SrV2(PO4)2F2 in P1 | r2SCAN+U | ΔHf: -2.88 eV/atom
cubic Sc4S3 in I-43d | DFT-r2SCAN | ΔHf: -1.63 eV/atom
rhombohedral SiSe in R3m | r2SCAN+D4 | ΔHf: 0.09 eV/atom
orthorhombic AlSnF5 in Immm | r2SCAN+rVV10 | ΔHf: -3.17 eV/atom